{"formula": "gaseous ZrEt4", "case": "name: tetraethylzirconium", "xc": "ωB97M-V without VV10//ωB97X-D3(BJ)", "dipole moment [D]": 0.22}
{"formula": "wurtzite AlN", "case": "point defect Ag_Al, ground-state configuration in each charge state", "xc": "HSE06", "remark": "not checked against measurements", "(2-/-) thermodynamic transition level above the valence band edge [eV]": 2.46, "dε(-1/-2)/dP, referenced to the VBM [meV/GPa]": 11, "pressure coefficient of EC − ε(-1/-2) [meV/GPa]": 33}
{"formula": "amorphous In-Zn-O with In:Zn = 2:1", "case": "Zn atom (bonded to 4 O; 2.98 Å from the defect) at interstitial H (charge +1; as a hydroxyl; nearest metals In at 2.6 Å, In at 2.6 Å, Zn at 2.7 Å, Zn at 2.8 Å and Zn at 3.0 Å)", "xc": "r2SCAN", "remark": "not checked against measurements; a learned potential made the glass; includes a lasting rearrangement of the glass; without the cell's charged background, about 0.2 eV higher per unit of positive charge; with the core hole its sign may differ", "initial-state Zn 1s binding energy relative to the average for zinc in the defect-free film [eV]": -0.06, "defect-induced initial-state shift in the Zn 1s binding energy of the same atom [eV]": -0.27}
{"formula": "3C-SiC", "sg": "F-43m", "case": "Zn on Si's site, neutral, 2 unpaired electrons", "xc": "r2SCAN + T-matrix and Boltzmann transport", "remark": "this method missed its lab check; leaves out scattering by the defect's spin or reorientation; may not be converged in the phonon mesh; rough, as its spin state depends on the k-points", "defect concentration at which κ_latt(300 K) is 10% below its defect-free value [cm^-3]": 1.7e+18, "defect concentration at which κ_latt(300 K) is 50% below its defect-free value [cm^-3]": 4.6e+19}
{"formula": "surface reaction MoBr4(ads) + Al(ads) → MoBr3(ads) + AlBr(ads) on Mo(110)", "xc": "rev-vdW-DF2", "remark": "close to its periodic image, so may depend on the cell's size; a reactant or product has no intact minimum; further bonds break past the saddle", "molybdenum-bromine distance in the activated complex (bond being broken) [angstrom]": 2.90, "forming Br-Al bond distance at the TS [angstrom]": 2.80, "magnitude of the imaginary vibrational wavenumber at the saddle point, slab kept rigid [1/cm]": 42, "total net Bader charge of the adsorbed species in the TS geometry [e]": -1.22, "ΔE_ZPE‡ for the forward reaction [eV]": -0.01}
{"formula": "gas-phase reaction AgCl(CO) → AgCl + CO", "xc": "a collision-limit estimate on ωB97M-V//PBE0-D3(BJ)", "remark": "not checked against measurements", "upper-bound log10 k(p→∞) at 200 °C, with k in s⁻¹": 7.1, "upper-bound log10 k(p→∞) at 300 °C, with k in s⁻¹": 8.9, "upper-bound log10 k(p→∞) at 400 °C, with k in s⁻¹": 10.2}
{"formula": "amorphous oxide with a metal composition of In:Ga:Zn = 1:1:2", "case": "O atom (bonded to 2 In and 2 Zn; 3.18 Å from the defect) at interstitial H (charge +1; as a hydroxyl; nearest metals Zn at 2.2 Å, Zn at 2.5 Å, In at 2.6 Å, In at 2.8 Å and In at 2.8 Å)", "xc": "r2SCAN", "remark": "such values missed their lab check; a learned potential made the glass", "oxygen-17 quadrupolar coupling C_Q [MHz]": -3.26, "η (EFG)": 0.61}
{"formula": "surface reaction B2_ads → 2 B_ads at the Al/Co-terminated (110) surface of CoAl", "xc": "harmonic transition-state theory on rev-vdW-DF2", "remark": "this method missed its lab check on barriers; the saddle has no imaginary mode on a rigid slab", "log10(k_rev/s⁻¹) at 300 °C, per site at unit coverages": 3.6}
{"formula": "bare copper(111)", "case": "HfCl4 adsorbed on a full inhibitor layer of CF3COOH (bound by CF3COOH → C2O2F3* + ½ H2; 6.1 per nm²), lateral cell area: 1.48 nm²", "xc": "r2SCAN+rVV10", "minimum interatomic distance between Hf of the adsorbed molecule and F of the inhibitor layer [angstrom]": 3.30, "vertical position of the precursor's Hf atom relative to the topmost non-hydrogen atom of the unperturbed layer, positive above [angstrom]": 3.2, "net charge of the adsorbed molecule by Bader charge analysis [e]": 0.03}
{"formula": "gas-phase reaction SiCl(CH3)3 + B(OH)(OSiH3)2 → Si(CH3)3(OB(OSiH3)2) + HCl", "case": "second reactant: a molecular model of boron's hydroxyl; surface modeled: silica", "xc": "transition-state theory with Eckart tunneling on ωB97M-V//ωB97X-D3(BJ)", "remark": "not checked against measurements", "log10 of the high-pressure-limit rate constant (cm³ molecule⁻¹ s⁻¹) at 100 °C": -32.2, "log10 of the high-pressure-limit rate constant (cm³ molecule⁻¹ s⁻¹) at 200 °C": -28.7, "log10 of the high-pressure-limit rate constant (cm³ molecule⁻¹ s⁻¹) at 300 °C": -26.4, "log10 of the high-pressure-limit rate constant (cm³ molecule⁻¹ s⁻¹) at 400 °C": -24.7}
{"formula": "underdense amorphous InGaZnO4 of density 4.75 g/cm³", "case": "In atom (neighbours O at 2.08, 2.09, 2.11 and 2.12 Å; H at 2.00 Å; nearest metal Zn at 3.13 Å; 2.0 Å from the defect) at an O vacancy holding two H (charge +1; as two H on metals; the missing O was bonded to 2 In and 1 Ga; nearest metals Ga at 1.7 Å, In at 2.0 Å, In at 2.4 Å, Ga at 3.3 Å and Zn at 3.9 Å)", "xc": "LAK on r2SCAN geometries", "remark": "a learned potential made the glass; the structure isn't a minimum in HSE06; the isotropic part lacks core polarization; this form is never the stable one in HSE06", "¹¹⁵In isotropic hyperfine coupling constant [MHz]": -63.7, "¹¹⁵In A-tensor principal value (smallest by absolute value) [MHz]": -62.5, "intermediate-magnitude principal value of the ¹¹⁵In hyperfine tensor [MHz]": -63.9, "largest-magnitude eigenvalue of the In-115 hyperfine matrix [MHz]": -64.7}
{"formula": "Si", "sg": "Fd-3m, no. 227", "case": "ordered alloy with arsenic at a site fraction x = 1/32 on the silicon sublattice, I-43m Si31As cell, zero net charge, [111] tensile loading, transverse and shear stresses relaxed", "xc": "r2SCAN", "remark": "run without spin, though a magnetic state lies lower at the highest stress", "interatomic distance of the most elongated Si-As neighbor pair at 0% strain in tension [angstrom]": 2.426, "interatomic distance of the most elongated Si-As neighbor pair at 1% strain in tension [angstrom]": 2.442, "interatomic distance of the most elongated Si-As neighbor pair at 2.5% strain in tension [angstrom]": 2.471, "interatomic distance of the most elongated Si-As neighbor pair at 5% strain in tension [angstrom]": 2.530, "interatomic distance of the most elongated Si-As neighbor pair at 7.5% strain in tension [angstrom]": 2.603, "interatomic distance of the most elongated Si-As neighbor pair at 10% strain in tension [angstrom]": 2.695}
{"formula": "gaseous Ni(tfac)2", "case": "tfac: trifluoroacetylacetonato", "xc": "PBE0-D3(BJ)", "remark": "a ground state's spin is unsure", "Ni-O bond length (central atom to ligand) [angstrom]": 1.859, "IAO charge on the central Ni [e]": 1.12, "atoms-in-molecules (AIM) charge of the central Ni atom [e]": 1.20}
{"formula": "Pca2_1 Hf0.5Zr0.5O2 (011) slab in vacuum (8 cation layers)", "case": "polar axis c, Hf and Zr in alternate planes, in-plane lattice relaxed, with areas as cut, with 1 × (OH⁻ added on the positive face and H⁺ added on the negative face) per 37 Å² cell", "xc": "r2SCAN+rVV10", "remark": "not checked against measurements", "mean nearest-neighbor cation–anion distance in cation layer 7 from the polarization's positive face [angstrom]": 2.141, "mean nearest-neighbor cation–anion distance in cation layer 8 from the polarization's positive face [angstrom]": 2.082}
{"formula": "amorphous oxide with a metal composition of In:Ga:Zn = 5:1:6", "case": "O atom (bonded to 1 In, 1 Ga and 1 Zn; to 2 In, 1 Ga and 1 Zn without the defect; 2.62 Å from the defect) at an O vacancy holding two H (charge 0; as two H on metals; the missing O was bonded to 2 In and 1 Ga; nearest metals Ga at 1.8 Å, In at 2.1 Å, Zn at 3.0 Å, In at 3.2 Å and Zn at 3.4 Å)", "xc": "r2SCAN", "remark": "not checked against measurements; a learned potential made the glass; includes a lasting rearrangement of the glass; with the core hole its sign may differ", "initial-state O 1s binding energy relative to the average for oxygen in the defect-free film [eV]": 0.36, "defect-induced initial-state shift in the O 1s binding energy of the same atom [eV]": -0.65}
{"formula": "antipolar orthorhombic (Pbca) Hf0.5Zr0.5O2 with La on 6.25% of the cation sites and Ta on 6.25% of the cation sites", "case": "stress-free, one quasi-random Hf14Zr14La2Ta2O64 cell", "xc": "LDA", "remark": "not checked against measurements", "E − E_Pca2_1 [meV per formula unit]": -16.0}
{"formula": "wurtzite AlN with Zr on 6.25% of the cation sites and compensating vacancies on 2.08% of the cation sites", "case": "(0001) film at -2% biaxial strain, one quasi-random Al44Zr3N48 cell", "xc": "PBEsol", "remark": "the same calculation in r2SCAN+rVV10 missed its lab check", "kt² [%]": 11.7}
{"formula": "monoclinic HfO2", "case": "point defect B_i, charge -2, spin 1/2, about C1 symmetry, nucleus: Hf with 7 O at 2.03 to 2.29 Å and 1 B at 2.55 Å, 2.55 Å from the atom with the most spin", "xc": "HSE06", "remark": "this charge is never the stable one", "local spin population from Voronoi analysis [electrons]": 0.149, "s contribution to the site's PAW-sphere spin magnetisation [electrons]": 0.001, "integrated p spin density inside the atomic PAW sphere [electrons]": 0.002, "d-orbital spin population in the atom's PAW sphere [electrons]": 0.134}
{"formula": "interstitial H in amorphous Ga2O3", "xc": "HISS", "remark": "a learned potential made the glass; not checked against measurements; leaves out levels buried in the valence band; some of its traps are shallow in r2SCAN, and may ionise in a larger cell", "standard deviation over sites of the filled Kohn-Sham defect level (charge -1, as a hydroxyl beside two trapped electrons) [eV]": 0.60}
{"formula": "the gas-phase dissociative electron attachment e⁻ + Se(SiH3)Cl → Se(SiH3)⁻ + Cl", "xc": "B2GP-PLYP-D3(BJ)//ωB97X-D3(BJ)", "remark": "not checked against measurements", "thermodynamic threshold (T = 0 K) [eV]": -0.11}
{"formula": "a single Mo adatom on Co(0001) with a quarter monolayer of N", "xc": "RPBE", "remark": "the same calculation in r2SCAN+rVV10 missed its lab check on metal adatoms; the adatom is metastable, as it's lower once it enters or rearranges the surface; the added element's arrangement is assumed", "Eb of the adatom relative to the free atom (negative = bound) [eV]": -4.891}
{"formula": "the gas-phase reaction H2O + cyclo[OSiH2OSiH2OSiH2OSiH2] → HOSiH2OSiH2OSiH2OSiH2OH", "case": "second reactant: a molecular model of a siloxane ring of four Si; surface modeled: silica", "xc": "r2SCAN-D4//ωB97X-D3(BJ)", "remark": "not checked against measurements", "298 K activation enthalpy for the singlet channel measured from the separated-reactant asymptote [kJ/mol]": 96.9}
{"formula": "clean TiN(100)", "case": "reaction HexSH → SH* + C6H13* (HexSH = hexanethiol), lateral cell area: 1.16 nm²", "xc": "optB88-vdW//r2SCAN+rVV10", "remark": "r2SCAN+rVV10 missed its lab check on barriers; crowded by its periodic images", "Ea from the adsorbed state [eV]": 1.00, "saddle-point energy relative to the isolated reactants [eV]": -0.32}
{"formula": "the gas-phase protolysis SiHCl3 + CH3OH → SiCl3OCH3 + H2", "xc": "CCSD(T)//ωB97X-D3(BJ)", "remark": "the same calculation in ωB97M-V missed its lab check on activation energies", "298 K activation enthalpy for the singlet channel measured from the separated-reactant asymptote [kJ/mol]": 122.8}
{"formula": "gas-phase reaction Cr(PF3)5 → Cr(PF3)4 + PF3", "xc": "a collision-limit estimate on r2SCAN-D4//PBE0-D3(BJ)", "remark": "not checked against measurements", "upper-bound log10 k(p→∞) at 200 °C, with k in s⁻¹": -1.7, "upper-bound log10 k(p→∞) at 300 °C, with k in s⁻¹": 1.8, "upper-bound log10 k(p→∞) at 400 °C, with k in s⁻¹": 4.3}
{"formula": "attack by HF2⁻(aq) on the SiON model cluster Si(NH2)2(OH)-OSiH3 with rupture of the Si–O bond", "case": "extra explicit H2O: 3, etchant: 1 M, path: second alternative to the lowest found, mechanism: associative", "xc": "ωB97M-V/SMD//B3LYP-D4", "remark": "this method missed its lab check", "Gibbs free energy barrier at 25 °C (largest rise from the reactants or any preceding minimum) [kJ/mol]": 78.1}
{"formula": "wurtzite-type Al0.83Sc0.17N with gadolinium substituted on 2.08% of the cation sites", "case": "zero stress, one Al39Sc8GdN48 special quasirandom structure (SQS)", "xc": "r2SCAN+rVV10", "density [g/cc]": 3.495, "effective polar phonon frequency (⊥ c) [1/cm]": 632, "effective polar-mode frequency along the c-axis [1/cm]": 548}
{"formula": "the gas-phase reaction Zr(OMe)3(OtBu) → Zr(OMe)3 + OtBu", "xc": "ωB97M-V//PBE0-D3(BJ)", "remark": "not checked against measurements", "bond dissociation enthalpy at 298 K [kJ/mol]": 477.9, "free energy change ΔG for the reaction at 298 K, 1 bar [kJ/mol]": 422, "free energy change ΔG for the reaction at 500 K, 1 bar [kJ/mol]": 380, "free energy change ΔG for the reaction at 700 K, 1 bar [kJ/mol]": 338}
{"formula": "free-standing 1T-PtSe2 monolayer with an Se interstitial inside the layer", "xc": "rev-vdW-DF2", "remark": "depends on the cell's size; the same atoms are lower as another defect; not checked against measurements", "E_f(q = 0), referenced to bulk Se [eV]": 2.39, "neutral defect formation energy (Pt-rich) [eV]": 2.83, "neutral defect formation energy (Se-rich) [eV]": 2.39}
{"formula": "monoclinic ZrO2", "sg": "P2_1/c, no. 14", "case": "point defect Re_Zr, ground-state configuration in each charge state", "xc": "HSE06", "remark": "not checked against measurements", "(+/2+) thermodynamic transition level above the valence band edge [eV]": 2.01, "dε(+2/+1)/dP, referenced to the VBM [meV/GPa]": -4, "pressure coefficient of EC − ε(+2/+1) [meV/GPa]": 0}
{"formula": "h-BN", "sg": "P6_3/mmc, no. 194", "case": "point defect Si_N", "xc": "HSE06", "remark": "the host's gap may be too narrow; not checked against measurements", "(+/3+) thermodynamic transition level above the valence band edge [eV]": 0.33, "(+/3+) thermodynamic transition level below the conduction band edge [eV]": 5.19, "(0/+) thermodynamic transition level above the valence band edge [eV]": 2.11, "donor ionization energy (0/+) [eV]": 3.41, "acceptor ionization energy (-/0) [eV]": 2.95, "(-/0) thermodynamic transition level below the conduction band edge [eV]": 2.56, "experiment": "BN (h-BN, P63/mmc): defect level below the conduction band 1.2 eV (film, for Si, donor, approximate, measured above 700 K, temperature-dependent resistivity); BN (hexagonal, P63/mmc): defect level below the conduction band 1.2 eV (film, for Si, donor, measured above 700 K, temperature-dependent resistivity)"}
{"formula": "the gas-phase dissociative electron attachment e⁻ + AsO(OH)2 → As(OH)2 + O⁻", "xc": "B2GP-PLYP-D3(BJ)//ωB97X-D3(BJ)", "remark": "not checked against measurements", "thermodynamic threshold (T = 0 K) [eV]": 2.10}